Simulation summary

| crystal | symmetry | theory | result |
|---|---|---|---|
| tetragonal Ni₉Sc₂Sn | No. 123 | r2SCAN | Ni–Ni nearest-neighbor distance 2.58 angstrom; distance between the nearest scandium and nickel atoms 2.59 angstrom; distance between the nearest nickel and tin atoms 2.60 angstrom |
| tetragonal Hf₈Mg | No. 139 | r2SCAN | imaginary dielectric function ε2 (interband only) at 3 eV 12; imaginary dielectric function ε2 (interband only) at 5 eV 8.4 |
| tetragonal Ca₂GaLaN | No. 123 | r2SCAN | mean Bader charge on calcium atoms 1.33 e; mean Bader charge on lanthanum atoms 1.40 e; mean Bader charge on gallium atoms -2.09 e; mean Bader charge on nitrogen atoms -1.97 e |
| monoclinic Co₂Ni₂Pt₅ | No. 12 | r2SCAN | DOS(EF) 0.80 per eV per atom |
| orthorhombic GaIrTi₂ | No. 65 | r2SCAN | Vzz(Ti) 3.11 ×10²¹ V/m²; (Vxx − Vyy)/Vzz at the Ti site 0.68; magnitude of e²qQ/h at the Ti site 18.6 MHz; highest-frequency Ti NQR line 3.79 MHz; Vzz(Ga) -6.74 ×10²¹ V/m²; (Vxx − Vyy)/Vzz at the Ga site 0.82 |
| La3FeAg | C2/m | r2SCAN | average volume per atom 29.4 A^3/atom |
| rhombohedral Mg₃O₆Se | No. 148 | r2SCAN | average volume per atom 10.2 A^3/atom |
| CaMgTaN3 | P21/m | r2SCAN | electron mass parallel to the b-axis 0.31 m_0; electron effective mass along [101] 0.43 m_0; electron effective mass along a direction 16° from [101̄] 3.4 m_0 |
| monoclinic CeO₈PbSr₄ | No. 10 | r²SCAN shifted to the HSE06 gap | photon energy at which the direct absorption coefficient reaches 1 μm⁻¹ 3.30 eV; calculated offset of the absorption onset above the band gap 0.24 eV; photon energy at which the direct absorption coefficient reaches 10 μm⁻¹ 3.92 eV; direct optical absorption coefficient α at λ = 589 nm 0.00 per μm; photovoltaic efficiency limit of a 0.5 μm film from direct optical transitions 1.7 % |
| tetragonal AsRh₅Sn | No. 123 | r2SCAN | average volume per atom 15.3 A^3/atom |
| hexagonal CdLaTl | No. 194 | r2SCAN | magnetic moment per atom 0.10 Bohr magnetons per atom |
| PaPd6In | P4/mmm | r2SCAN | average volume per atom 16.7 A^3/atom |
| TiNbCrIr | F-43m | r2SCAN | volume-normalized absorption cross section of a small nanosphere in water (400–700 nm) 8.6 μm²/μm³; volume-normalized absorption cross section of a small nanosphere in water (700–1350 nm) 2.1 μm²/μm³ |
| Th2PI2 | P-3m1 | r²SCAN+rVV10 | heat of formation -1.52 eV atom⁻¹ |
| orthorhombic AgPd₁₄Pt | No. 38 | r2SCAN | DOS(EF) 1.22 per eV per atom |
| Ti5Fe6Al | Immm | r2SCAN | unscreened plasma energy of the conduction electrons 3.28 eV; minimum Drude plasma frequency over polarization directions 2.93 eV; lowest plasmon energy 16.04 eV; solar energy absorption of an opaque layer 45 %; visible transmittance T_vis at a film thickness of 10 nm 11 %; width of the photon-energy range with hyperbolic dispersion 0.00 eV |